| Compound | Theory | Remark | pKa value at 25 °C | Standard Gibbs free energy of reaction at 25 °C [kJ/mol] |
|---|---|---|---|---|
| reaction [MoO2(OH)2(H2O)](aq) ⇌ [MoO3(OH)]⁻(aq) + H2O + H⁺(aq) | ωB97M-V/SMD//B3LYP-D4 with no outer waters and a literature proton hydration energy | this method missed its lab check; the method's mean absolute error on like measurements is 4.1 log units | -2.4 | -13.9 |